## Ca₃Ga₂O₆ (space group I4/mmm), P = 3 GPa
r²SCAN results
change in volume: -2.027 %